Calculated properties

Q: What does DFT (r2SCAN) give for P substituting for C (next to 3 Ti and 3 W) in Zr2WTi2C5 [R3m] (1 in 20)?
A: The lattice constant a is 3.208 Å, the lattice constant c is 39.05 Å, the mean distance from the doped site to its 6 nearest neighbours is 2.415 Å and the change in volume per atom is 2.699 %.

Task: estimate the DFT (r2SCAN) result for a (10-11) slab of Co3Al4 [No. 166] (3.4 Å thick).
Answer: surface energy 2.09 J/m2

Q: What does DFT (r2SCAN) give for Hf3MnPd2 [No. 99]?
A: The net magnetic moment is 0.54 μB/atom.

Q: What does PET-OMat-S (machine-learned potential) give for CaMnIrGe2 [No. 119]?
A: The shear modulus (Hill average) is 47.15 GPa, the Young's modulus (Hill average) is 121.9 GPa, the elastic constant C11 is 158.1 GPa, the elastic constant C12 is 60.84 GPa, the elastic constant C13 is 72.78 GPa and the elastic constant C33 is 152.9 GPa.

Q: What does MACE-MPA-0 (machine-learned potential) give for β-Al2TiO5 [Cmcm]?
A: The volume is 10.5 Å³/atom.

Q: What does DFT (PBEsol) give for the (100) surface of CeNi2As2 [P4/nmm] (6.3 Å film)?
A: The density of states within about 0.2 eV of the Fermi level is 1.901 states/eV per atom.

Task: estimate the B1WC result for a Cl dopant on a S site (Cl_S) (site 8 of 10) in Hf2ZrTi2S10 [No. 156] (1/30 substitution) (remark: doubtful).
Answer: theoretical widest gap near the Fermi level 0.461 eV, net spin moment of the cell 0.500 μB and largest spin moment on one atom 0.112 μB

Task: estimate the hybrid DFT (HSE06) result for a (001) slab of ScPtIn2 [No. 63] (15.1 Å thick).
Answer: theoretical band gap 0.00 eV